DFT results

TASK on r2SCAN geometries run on In:CdS in the wurtzite (P6₃mc) structure at [In] = 2.8×10²⁰ cm⁻³, i.e. 1.39% of the Cd sites, periodic impurity array (q = 0), undoped r2SCAN+rVV10 latt. params., w/o SOC (remark: not checked against measurements) finished: E_F − E_CBM = 0.524 eV
DFT (r2SCAN) run on Ta2AlC (P63/mmc), Y migration by the vacancy mechanism, starting from Y on Al's site and a vacancy of Al, whose lowest pair has Y moved to Ta's site (remark: not checked against measurements; an upper bound; activation energies built on it missed their lab check) finished: migration barrier within the (001) plane = 1.27 eV, peak energy of the highest impurity–vacancy exchange step, measured from the most strongly bound impurity–vacancy pair = 1.07 eV
r2SCAN+rVV10 run on clean Ir(111) surface, band of the symmetric Ir-Si stretch of SiH bonded to three Ir (one mode per cell) at the reacting site after the step SiH3* → SiH2* + H* (earlier: SiH4 dissociates at its bond to H), 1.0 nm² per periodic cell (remark: one H had left the Si atom beforehand, which the equation doesn't show; the product may have lower forms) finished: average length of the bonds undergoing the stretching vibration = 2.314 Å, Cartesian force constant of the bonded pair projected onto the bond axis = 9.8 eV/Å²
ωB97X-D3(BJ) run on the gas-phase ligand exchange InF3 + Ga(CH3)3 → In(CH3)F2 + Ga(CH3)2F finished: length of the newly formed In–C bond in the first product = 2.11 Å, MBO of the newly formed In–C bond in product 1 = 1.10, first product's Hirshfeld charge on indium = 0.81 e, length of the new gallium–fluorine bond in the second reaction product = 1.78 Å, Mayer bond order between the newly bonded Ga and F atoms in the second product = 0.93, net charge on Ga in the second product from Hirshfeld population analysis = 0.59 e
HSE06 on r2SCAN geometries run on amorphous oxide with a metal composition of In:Ga:Zn = 3:2:1, Ga atom (bonded to 5 O; 3.60 Å from the defect) at an O vacancy (charge 0; the missing O was bonded to 1 In, 1 Ga and 1 Zn; nearest metals Zn at 2.1 Å, In at 2.3 Å, Ga at 2.5 Å, Ga at 2.6 Å and Zn at 3.2 Å) (remark: such values missed their lab check; a learned potential made the glass) finished: C_Q(⁷¹Ga) = -4.8 MHz
r2SCAN+rVV10//rev-vdW-DF2 run on HCOOH* + F* → HCOO* + HF* on Mo(321) (10.8 F/nm² precoverage), slab cell with a surface area of 1.11 nm² (remark: the same calculation in rev-vdW-DF2 missed its lab check on clean surfaces' barriers; it binds differently on the clean surface) finished: TS energy shift, covered minus clean surface, gas-referenced = 2.31 eV
r2SCAN-D4/SMD//B3LYP-D4 run on the aqueous cleavage of the W-O bond of WO2(OH)-OWO2OH (a cluster model of WO3) by H2SO4, 3 further explicit waters, etchant at 1 mol/L, its parts already together, a path on which the metal first binds the new group (remark: this method missed its lab check; the metal has fewer neighbors than in many solids, so may react far more easily than its film; the metal may hold too few waters; ωB97M-V's barriers on metals are below measured ones; forms with a further bridge, which can be much lower, were left out) finished: free energy of activation ΔG_act (25 °C, max. rise from reactants or any prior minimum) = 38.7 kJ mol⁻¹, log10 of the per-bond transition state theory rate in s⁻¹ at 25 °C with 1 M preformed etchant complex = 6.0
B2GP-PLYP-D3(BJ)//ωB97X-D3(BJ) run on gas-phase dissociative ionization e⁻ + PH(NEt2)2 → PH(NEt2)⁺ + NEt2 + 2 e⁻ (remark: not checked against measurements) finished: thermodynamic energy threshold E_thr at 0 K = 9.20 eV
r2SCAN+rVV10 run on amorphous SiO2 of low density, reaction Si-O + H2 → Si-H + H-O of one molecule with one Si-O bond, at one 1.61 Å bond picked as typical, with the attacked Si bonded to 4 O, and the leaving O to 2 Si at an angle of 146° to the bond, at the transition state (remark: the glass is a bond-switching model; the attacked bond doesn't fully break) finished: Bader charge on Si at the site of attack = 3.20 e, Bader charge q(O) of the leaving atom = -1.54 e, partial charge (Bader) on the attacking H of the molecule = -0.60 e, Bader effective charge of the H atom that undergoes transfer = 0.57 e
rev-vdW-DF2 run on reaction NiCp2(g) + HCHO(g) → Ni(s) + 2 CpH(g) + CO(g) (remark: this method missed its lab check, putting depositions too far uphill) finished: electronic reaction energy ΔE_r = -0.50 eV, Δ_rG at 200 °C, p_i = 1 bar for every gas = -1.25 eV, Δ_rG at 300 °C, p_i = 1 bar for every gas = -1.39 eV, Δ_rG at 400 °C, p_i = 1 bar for every gas = -1.54 eV
RPBE at r2SCAN's lattice run on zinc-blende gallium antimonide (F4̄3m), (Hᵢ–Zn_Ga) defect complex, charge state 0, C_3v symmetry finished: H–Sb bond length at the defect (64-site supercell, single k-point) = 1.760 Å
HSE06 on r2SCAN geometries run on amorphous oxide of In and Zn in the atomic ratio 1:2, In atom (bonded to 6 O; 3.61 Å from the defect) at an O vacancy holding one H (charge -1; as H on metal; the missing O was bonded to 4 Zn; nearest metals Zn at 1.7 Å, Zn at 1.7 Å, Zn at 1.9 Å, Zn at 2.3 Å and Zn at 3.2 Å) (remark: such values missed their lab check, which had only other elements; a learned potential made the glass; it may ionize in a larger cell; metals trap two of the electrons, and in HSE06 such forms are almost never as stable as charge +1) finished: ¹¹⁵In C_Q = -157 MHz